DFT results

Compound & Space group & System & Method & Donor level (+1/0) above E$_{v}$ [eV] & Donor level (+1/0) below E$_{c}$ [eV] \\
\hline
BaLa2PtO5 & P4/mbm & Mn on Pt's site & r²SCAN with HSE06 band edges & 1.77 & 1.90 \\